DFT results

N on O's site in amorphous InGaZnO4, at an O site originally bonded to Ga at 1.84 Å, Zn at 1.96 Å, In at 2.19 Å by hybrid DFT (HSE06) (remark: a learned potential made the glass; not checked against measurements, and a related check on crystals missed; a single hole may be bound too weakly; one site in one model; includes a lasting rearrangement of the glass) → correlation energy U including structural relaxation 0.81 eV
an extra Co atom in organosilicate glass (SiCOH) with one methyl group to each Si, charge 0, mean over cells' lowest sites by DFT (r2SCAN) (remark: not checked against measurements; the glass is a bond-switching model) → E_sol vs. bulk Co 3.39 eV, formation energy with μ_Co set to the energy of an isolated Co atom -1.24 eV
butanal adsorbed on Si0.5Ge0.5(100)-(2×1), with one H on each dimer atom, 0.82 intact molecules per nm² by r2SCAN+rVV10 (remark: one random arrangement of the alloy; at best metastable, as a reacted form is lower in r2SCAN+rVV10) → surface preparation energy (distortion to the adsorption geometry) 0.06 eV, E_def(adsorbate) 0.01 eV, adsorbate-surface interaction energy E_int at the adsorbed geometry -0.43 eV, change in nonlocal dispersion energy on adsorption -0.31 eV
gas-phase dissociative ionization e⁻ + WEtF5 → WEtF4 + F⁺ + 2 e⁻ by r2SCAN-D4//ωB97X-D3(BJ) (remark: not checked against measurements) → thermodynamic threshold energy at 0 K 22.13 eV